Computed values

crystal; functional; separation work [J m-2]; shortest nearest-neighbor distance across the interface [Å]; interfacial dipole [eV]
HfSe2 (0001) (P-3m1)/SiS2 (110) (Ibam), lattice match 2; r²SCAN+rVV10; 0.152; 3.34; 0.0650